Task: estimate the LAK on r²SCAN geometries result for an In atom (with a share of the trapped electrons; neighbours O at 2.16, 2.19, 2.29 and 2.33 Å; nearest metal In at 2.81 Å; 3.61 Å from the defect) at interstitial H (charge -1; as a hydroxyl; nearest metals In at 2.5 Å, Zn at 2.7 Å, In at 2.7 Å, In at 2.8 Å and In at 3.1 Å) in amorphous In-Ga-Zn oxide (In:Ga:Zn = 3:1:1) (remark: such values missed their lab check, which had only other elements; a learned potential made the glass; it may ionize in a larger cell; metals trap two of the electrons, and in HSE06 such forms are almost never as stable as charge +1; includes a lasting rearrangement of the glass).
Answer: quadrupole coupling constant C_Q of ¹¹⁵In -194 MHz and asymmetry parameter of the nuclear quadrupole interaction 0.79

Q: What does r²SCAN-D4//PBE0-D3(BJ) give for the gas-phase reaction Si(NMe2)3(dmp) → Si(NMe2)3 + dmp (dmp: 3-dimethylaminopropyl) (remark: not checked against measurements)?
A: The bond dissociation enthalpy at 298 K is 335.7 kJ/mol.

Q: What does r2SCAN meta-GGA give for an O atom (bonded to 2 In and 1 Ga; 3.59 Å from the defect) at interstitial H (charge +1; as a hydroxyl; nearest metals In at 2.5 Å, In at 2.7 Å, Ga at 2.7 Å, Ga at 2.9 Å and In at 3.1 Å) in amorphous InGaZnO4 (a-InGaZnO4) (remark: such values missed their lab check; a learned potential made the glass)?
A: The ¹⁷O quadrupolar coupling constant C_Q is 5.55 MHz and the asymmetry parameter of the nuclear quadrupole interaction is 0.27.

Task: estimate the DD-RSH-CAM result for a Be_Si center in ordered Ge0.25Si0.75 (#115) (ordered alloy, Wyckoff 2g, site coordination 2 Si + 2 Ge, d_avg = 2.38 Å) (remark: may be too deep; this method missed its lab check).
Answer: trap level E_t − E_v (0/−) 0.18 eV, trap depth E_c − E_t (0/−) 0.71 eV, trap level E_t − E_v (−/2−) 0.44 eV and trap depth E_c − E_t (−/2−) 0.46 eV

Q: What does RPBE on rescaled r²SCAN geometries give for cleavage through a sheet of Ge on Rh sites in the (111) plane of Rh (Fm-3m) (4.0 Ge per nm² or 1 per 4 primitive cells of the plane, neutral cell, cut between atomic planes 2.19 Å apart) (remark: the same calculation in r2SCAN missed its lab check)?
A: The change in relaxed work of separation per Ge atom (bulk-to-surface segregation energy, negative if embrittling) is -0.74 eV and the relative change in relaxed work of separation with respect to the pure crystal is -12.6 %.

Task: estimate the DFT (PBEsol) result for Ru_2 on bare β-Mo2N-type tetragonal W2N(001) (remark: the surface is metastable, as it has a lower form; the same calculation in r2SCAN+rVV10 missed its lab check; reactions weren't searched for, so a lower one may exist).
Answer: energy of the surface-bond-breaking configuration relative to the lowest-energy intact configuration -1.77 eV

Task: estimate the DFT-LDA result for a vdW stack of 4 WSe2 monolayers in AbA/CaC/AbA/BcB registry (site letters run upward through the stack, cations lowercase and anions uppercase) (remark: not checked against measurements).
Answer: out-of-plane distance between the interfacial atomic planes of layers 1 and 2 from the bottom 3.082 Å, out-of-plane distance between the interfacial atomic planes of layers 2 and 3 from the bottom 3.087 Å and out-of-plane distance between the interfacial atomic planes of layers 3 and 4 from the bottom 3.080 Å

Q: What does rev-vdW-DF2//r²SCAN+rVV10 give for Mo(110) + 4.8 N/nm² (adsorbed on the bare surface) (0.84 nm^2 surface supercell) (remark: r2SCAN+rVV10 missed its lab check on level shifts)?
A: The work function is 5.07 eV and the ΔΦ relative to the unmodified surface is 0.29 eV.

Task: estimate the PBEsol on r²SCAN+rVV10 geometries result for a Pca2_1 HfO2 (011) slab in vacuum (8 cation layers) (bulk P ∥ c, 1 × [substitutional N_O on the +P face, H⁺(ads) on the −P face] per 37 Å² cell) (remark: not checked against measurements).
Answer: E_surf (mean of both faces, relative to the crystal and free NH3 and H2O at 0 K) 1.8 J m-2, energy measured from bulk monoclinic (P21/c) and reservoirs of free NH3 and H2O at 0 K 581.8 meV per cation and ΔE_bulk of the parent phase relative to the m-phase (P21/c) 60.0 meV per cation

Q: What does rev-vdW-DF2 give for the band of the antisymmetric deformation of CH3 bonded to N (mixed with the antisymmetric deformation of CH3 bonded to C; scissor of CH2 bonded to C and N; 7 modes per cell) at the reacting site after the step N-H* + Hf(NEtMe)4 → N-Hf(NEtMe)3* + HNEtMe on AlN(10-10), with one NH2 on each top Al and one H on each top N (0.9 nm² cell) (remark: not checked against measurements; the product may have lower forms)?
A: The IR intensity per cell with the field normal to the surface is 4.4 km/mol.

Q: What does r²SCAN+rVV10 give for N2 on (2×1) Si0.5Ge0.5(100) with the dimer dangling bonds saturated by chlorine, one Cl per dimer atom (undissociated, 0.82 molecules/nm²) (remark: not checked against measurements; one random arrangement of the alloy)?
A: The electronic adsorption energy ΔE_ads, exothermic negative is -0.09 eV.

Task: estimate the r²SCAN+rVV10//rev-vdW-DF2 result for the surface reaction SiF2(CH3)2_ads → SiF2CH3_ads + CH3_ads over W(110) (remark: the same calculation in rev-vdW-DF2 missed its lab check; the saddle is mainly another motion than the bond's breaking).
Answer: E_TS − E_IS, with the adsorbed reactant as initial state 0.51 eV and transition-state level on the energy profile, with the gas-phase reactant as zero -0.08 eV

Task: estimate the rev-vdW-DF2 with HSE06 band edges result for a Na_B center in zinc-blende boron phosphide (#216) (chemical potentials referenced to the elemental phases) (remark: not converged with the cell's size; not checked against measurements).
Answer: formation energy with the Fermi level at midgap 6.26 eV and preferred defect charge q with the electron chemical potential at mid-gap 0.00 e

Q: What does PBE0-D3(BJ) give for gaseous MoF4?
A: The Mo-L bond length (L bound through F) is 1.848 Å, the intrinsic atomic orbital charge on the central Mo is 1.93 e and the atoms-in-molecules (AIM) charge of the central Mo atom is 2.48 e.

Q: What does HSE06 on r²SCAN geometries give for an O atom (bonded to 1 In, 1 Ga and 1 Zn; 2.49 Å from the defect) at interstitial H (charge -1; as a hydroxyl; nearest metals Zn at 2.5 Å, Ga at 2.5 Å, In at 2.8 Å, Zn at 2.8 Å and In at 3.0 Å) in amorphous In-Ga-Zn oxide (In:Ga:Zn = 2:2:1) (remark: such values missed their lab check; a learned potential made the glass; metals trap two of the electrons, and in HSE06 such forms are almost never as stable as charge +1)?
A: The ¹⁷O quadrupolar coupling constant C_Q is 5.18 MHz.

Q: What does r²SCAN with spin–orbit coupling + Boltzmann transport with a constant mean free path give for TaNiP2 (#62) (r2SCAN-relaxed structure, b < a < c) (remark: not checked against measurements)?
A: The orbital contribution to the transverse MR ratio (3-axis avg., B·λ = 100 T·nm) is 2.8 %, the orbital contribution to the transverse MR ratio (3-axis avg., B·λ = 1000 T·nm) is 79 %, the orbital contribution to the longitudinal magnetoresistance at Bλ = 100 T nm, averaged over x, y and z is 0.76 % and the orbital contribution to the longitudinal magnetoresistance at Bλ = 1000 T nm, averaged over x, y and z is 15 %.

Q: What does rev-vdW-DF2 give for the reaction CH3* → CH2* + H* on Ni-terminated δ-Ni2Si(100) (axes b < a < c) (remark: the saddle has no imaginary mode on a rigid slab)?
A: The C–H distance in the transition state, breaking bond is 2.14 Å, the Bader charge on the adsorbate in the transition state (net) is -0.86 e and the ΔE_ZPE‡ for the forward reaction is -0.13 eV.

Q: What does r²SCAN-D4/SMD//B3LYP-D4 give for the aqueous cleavage of the Si-Cl bond of SiH(SiH3)2-Cl (a cluster model of silicon after a halogen's etch) by HF2⁻ (3 further explicit waters, etchant at 1 mol/L, associative path) (remark: this method missed its lab check)?
A: The free energy of the pre-reaction complex with respect to the isolated reactants at 25 °C is 21.9 kJ/mol, the Gibbs free energy of the intermediate (adduct) relative to the separated reactants at 25 °C is -3.8 kJ/mol and the Gibbs free energy of the product complex relative to the separated reactants at 25 °C is -22.8 kJ/mol.

Task: estimate the ωB97M-V//ωB97X-D3(BJ) result for gaseous Rh(SiH3) (name: (silyl)rhodium).
Answer: spin multiplicity of the lowest electronic state 3

Task: estimate the scalar-relativistic LDA result for a single gas-phase pair of neutral Ne and Pd atoms (lowest-lying state found, measured from the free-atom dissociation limit) (remark: not checked against measurements).
Answer: interaction energy ΔE_int at 0.2 Å 8564.0 eV, interaction energy ΔE_int at 0.25 Å 5270.3 eV, interaction energy ΔE_int at 0.3 Å 3434.4 eV, interaction energy ΔE_int at 0.35 Å 2361.3 eV, interaction energy ΔE_int at 0.4 Å 1693.6 eV and interaction energy ΔE_int at 0.45 Å 1236.5 eV

Q: What does r2SCAN meta-GGA give for interstitial C in 4H-SiC (P63mc) (4H polytype, charge -1, Cs symmetry, local vibrational mode: the 3rd highest of 4, mostly of atoms other than the defect's C)?
A: The harmonic vibrational frequency is 1027 cm-1 and the ω_harm (¹²C → ¹³C at one C 1.43 Å from defect C) is 1000 cm-1.

Q: What does ωB97M-V//ωB97X-D3(BJ) give for gaseous (CH3)2SiOSi(CH3)2OCH3 (remark: not checked against measurements)?
A: The electron affinity (adiabatic) is 1.21 eV.

Q: What does r²SCAN on HSE06 geometries give for a Cu_Hf center in ordered Hf0.5Zr0.5O2 (#7) (polar orthorhombic phase, Hf and Zr in alternate (001) planes, charge -1, spin 1, about C1 symmetry, nucleus: O with 2 Zr at 2.07 to 2.17 Å and 1 Hf at 2.15 Å, 2.44 Å from the atom with the most spin)?
A: The C_Q(¹⁷O) is -1.73 MHz and the ∫(ρ↑ − ρ↓) dV over the atom's Voronoi cell is 0.055 electrons.

Task: estimate the optB88-vdW//rev-vdW-DF2 result for the fragmentation of adsorbed Al(CH3)F into AlF and CH3 adspecies on Al-terminated Al3Ti(110) (remark: this method puts whole depositions too far uphill).
Answer: ΔE_r (each adsorbed species calculated separately) 0.65 eV

Task: estimate the LAK on r²SCAN geometries result for an O atom (neighbours Ga at 2.01 Å (which has 5 O), Ga at 2.02 Å (5 O), In at 2.10 Å (4 O), In at 2.25 Å (5 O); 3.41 Å from the defect) at an O vacancy (charge +1; the missing O was bonded to 1 In, 1 Ga and 1 Zn; nearest metals Ga at 1.7 Å, Zn at 2.0 Å, In at 2.1 Å, In at 3.2 Å and Zn at 3.5 Å) in a-In–Ga–Zn–O with cation ratio In:Ga:Zn = 2:3:1 (remark: a learned potential made the glass; this form is never the stable one in HSE06).
Answer: spin-up minus spin-down s-electron count in the atomic PAW sphere 0.005 electrons and n_p↑ − n_p↓ within the atomic PAW sphere 0.051 electrons

Task: estimate the r²SCAN+rVV10 result for anatase TiO2 with 1 Sc for Ti and 1 Sb for Ti in 8 formula units (lowest arrangement found, stress-free, space group Cm) (remark: not checked against measurements).
Answer: calculated E_g 2.6 eV

Task: estimate the DD-RSH-CAM result for a N_i center in rutile germanium dioxide (#136) (remark: a lower state may be missing; the host's gap may be too wide; this method missed its lab check).
Answer: trap level E_t − E_v (+/0) 2.65 eV, trap depth E_c − E_t (+/0) 2.59 eV, trap level E_t − E_v (0/−) 4.22 eV and trap depth E_c − E_t (0/−) 1.02 eV

Task: estimate the HSE06 on r²SCAN geometries result for an O atom (bonded to 4 In; 2.88 Å from the defect) at an O vacancy (charge 0; the missing O was bonded to 2 In and 2 Zn; nearest metals Zn at 1.7 Å, In at 2.0 Å, In at 2.1 Å, Zn at 2.4 Å and In at 3.2 Å) in a-In–Ga–Zn–O with cation ratio In:Ga:Zn = 1:1:2 (remark: such values missed their lab check; a learned potential made the glass).
Answer: ¹⁷O quadrupolar coupling constant C_Q 5.50 MHz

Task: estimate the r2SCAN meta-GGA result for a random zinc-blende Cd0.917Zn0.083Te alloy.
Answer: lattice parameter (a) 6.519 Å, average Cd-Te bond length, d_avg 2.837 Å and average Te-Zn bond length, d_avg 2.675 Å

Task: estimate the LAK on r²SCAN geometries result for a Ga atom (bonded to 5 O; 3.59 Å from the defect) at interstitial H (charge +1; as a hydroxyl; nearest metals In at 2.3 Å, In at 2.6 Å, Zn at 2.6 Å, In at 2.6 Å and In at 2.8 Å) in a-In–Ga–Zn–O with cation ratio In:Ga:Zn = 4:1:1 (remark: such values missed their lab check; a learned potential made the glass).
Answer: ⁷¹Ga quadrupolar coupling constant C_Q 6.2 MHz

Q: What does optB86b-vdW on r²SCAN geometries give for interstitial Si in TiAlN2 (I41/amd) (an ordered alloy) (remark: not checked against measurements; a lower, disordered structure isn't counted)?
A: The solution energy of Si relative to bulk Si is 8.91 eV.

Task: estimate the r²SCAN+rVV10 result for the reaction Si-O + H2 → Si-H + H-O of one molecule with one Si-O bond in OSG network (SiCOH) of composition Si32C16O48H32 whose bridging units are 25% CH2 (reactant complex, for one Si–O bond (1.63 Å, Si–O–Si angle 138°) chosen for a low-lying TS, with 3 O and 1 C around the attacked Si and 2 Si around the leaving O) (remark: the glass is a bond-switching model).
Answer: attacked-Si Bader charge 3.14 e, Bader charge q(O) of the leaving atom -1.64 e, Bader charge of the molecule-derived attacking H 0.01 e and Bader charge of the transferred hydrogen -0.01 e